First-principles data

[DFT (r2SCAN)] copper osmium oxide CuOsO4 (Cmmm) (remark: with most of the surface rearranged): area-weighted mean surface energy from the Wulff construction = 0.61 J/m^2, percentage area of the main crystallographic form in the equilibrium habit = 79 %, equilibrium morphology flatness = 1.47, elongation of the equilibrium crystal shape = 1.1, sphericity of the equilibrium crystal shape = 0.85, formation energy ΔE_f for a 5 nm crystallite = -0.927 eV/atom
[DFT (r2SCAN)] Ba3GeO5 (P4/mmm) (remark: with most of the surface rearranged): area-weighted mean surface energy from the Wulff construction = 0.54 J/m^2, percentage area of the main crystallographic form in the equilibrium habit = 51 %, equilibrium morphology flatness = 1.23, elongation of the equilibrium crystal shape = 1, sphericity of the equilibrium crystal shape = 0.85, formation energy ΔE_f for a 5 nm crystallite = -2.523 eV/atom
[r2SCAN+rVV10] Ba7Zn2In4Sn6Br2 (R-3m): area-weighted mean surface energy from the Wulff construction = 0.30 J/m^2, percentage area of the main crystallographic form in the equilibrium habit = 73 %, equilibrium morphology flatness = 4.75, elongation of the equilibrium crystal shape = 1, sphericity of the equilibrium crystal shape = 0.62, formation energy ΔE_f for a 5 nm crystallite = -0.806 eV/atom
[r2SCAN+rVV10] KCa4Hg2TlC16 (P-3m1): area-weighted mean surface energy from the Wulff construction = 0.69 J/m^2, percentage area of the main crystallographic form in the equilibrium habit = 71 %, equilibrium morphology flatness = 4.99, elongation of the equilibrium crystal shape = 1, sphericity of the equilibrium crystal shape = 0.61
[r2SCAN+rVV10] K2Ag3Cd (P63/mmc): area-weighted mean surface energy from the Wulff construction = 0.39 J/m^2, percentage area of the main crystallographic form in the equilibrium habit = 56 %, equilibrium morphology flatness = 1, elongation of the equilibrium crystal shape = 1.2, sphericity of the equilibrium crystal shape = 0.93, formation energy ΔE_f for a 5 nm crystallite = 0.111 eV/atom
[r2SCAN+rVV10] Lu2SiO5 (P21/c): area-weighted mean surface energy from the Wulff construction = 1.23 J/m^2, percentage area of the main crystallographic form in the equilibrium habit = 32 %, equilibrium morphology flatness = 1.13, elongation of the equilibrium crystal shape = 1.52, sphericity of the equilibrium crystal shape = 0.86, formation energy ΔE_f for a 5 nm crystallite = -3.533 eV/atom
[DFT (r2SCAN)] barium osmium arsenide BaOs2As2 (I4/mmm), face: (0 0 1): area-weighted mean surface energy from the Wulff construction = 0.96 J/m^2, percentage area of the main crystallographic form in the equilibrium habit = 32 %, equilibrium morphology flatness = 1.81, elongation of the equilibrium crystal shape = 1, sphericity of the equilibrium crystal shape = 0.90, formation energy ΔE_f for a 5 nm crystallite = -0.299 eV/atom
[DFT (r2SCAN)] titanium oxide Ti6O7 (P3121): area-weighted mean surface energy from the Wulff construction = 1.38 J/m^2, equilibrium morphology flatness = 1.19, elongation of the equilibrium crystal shape = 1, sphericity of the equilibrium crystal shape = 0.88, formation energy ΔE_f for a 5 nm crystallite = -2.780 eV/atom